| compound | space group | system | functional | remark | result |
|---|---|---|---|---|---|
| CsIO3 | #31 | (100) surface plane, 13.1 Å thick | DFT (r2SCAN) | - | electron affinity 2.7 eV |
| WNi7 | #187 | platinum atom occupying a nickel lattice site (Pt_Ni) (site 2 of 3), 1 in every 21 substituted | DFT (LDA) | - | density of states within about 0.4 eV of the Fermi level 1.287 states/eV per atom |
| Ti2IrO5 | #12 | - | DFT-PBEsol | - | density of states within about 0.4 eV of the Fermi level 0.313 states/eV per atom; spin polarisation near the Fermi level 1.77 %; largest spin moment on one atom 0.115 μB |
| NaSi5Ge | #36 | - | MACE-MPA-0 (machine-learned potential) | doubtful: it relaxed to a cell whose proportions differ from the given one's by over 8% | bulk modulus 62 GPa |